r2SCAN on r2SCAN+rVV10 geometries gives a substrate-free Hf₀.₅Zr₀.₅O₂ film 6 cation layers thick, cut parallel to the (001) plane of the monoclinic P21/c crystal (2×1 lateral cell, Hf and Zr alternating plane by plane, bare surfaces, 2 Gd on Hf sites and 1 O vacancy per 53 Å² cell, dopants in the second cation layer in from the face with the lower vacuum level before doping) (remark: the same calculation in r2SCAN+rVV10 missed its lab check; includes a lasting rearrangement of the host) an E_seg vs. mid-film position (negative = favourable) of 0.043 eV per Gd.